Within PBEsol, CaIrO4 (C2/c) is found to have a density of states within about 0.4 eV of the Fermi level of 0.577 states/eV per atom, a spin polarisation near the Fermi level of 40.07 % and a largest spin moment on one atom of 0.447 μB. Within HSE06, a Li-for-Si substitution (LiSi) in CsCl-type cobalt monosilicide (Pm-3m, no. 221) (1 in every 16 substituted) is found to have a density of states within about 0.4 eV of the Fermi level of 0.110 states/eV per atom, a spin polarisation near the Fermi level of 47.98 %, a net spin moment of the cell of 13.79 μB and a largest spin moment on one atom of 1.048 μB. Within PBEsol, Ga substituting for Sc in AlB2-type ScB2 (P6/mmm) (25% Ga) is found to have a density of states within about 0.4 eV of the Fermi level of 0.303 states/eV per atom. Within PBEsol, a vanadium-for-Al substitution in B20 PtAl (1 in every 32 substituted) is found to have a density of states within about 0.4 eV of the Fermi level of 0.203 states/eV per atom. Within r2SCAN, the neutral Pt vacancy (Vac_Pt) (next to 2 Pd, 8 Pt and 2 V) in VPt6Pd (P4/mmm, no. 123) (supercell of 32 atoms) is found to have a density of states within about 0.4 eV of the Fermi level of 0.943 states/eV per atom. Zr2TiC3 (I4/mmm, no. 139) was studied in r2SCAN, where its density of states within about 0.4 eV of the Fermi level equals 0.136 states/eV per atom. Within r²SCAN+rVV10, CuAu-type NbIr is found to have a density of states within about 0.4 eV of the Fermi level of 0.801 states/eV per atom. HfTi4Al2C3 (R3m) was studied in r²SCAN+SOC, where its density of states within about 0.4 eV of the Fermi level equals 0.320 states/eV per atom.